Calculated properties

r²SCAN+rVV10 run on bare Ru(0001) slab, surface Ru atom (bonded to 9 Ru, and to Al of the adsorbate; level with the adsorbate-free surface's top heavy atom) beside intact adsorbed AlCl3, surface concentration Γ = 0.99 nm⁻² (remark: at best metastable, as a reacted form is lower) finished: minimum bond distance r_min(Ru–Ru) = 2.58 Å, longest Ru–Ru bond = 2.76 Å, length of the Ru-Al bond to the adsorbed species = 2.49 Å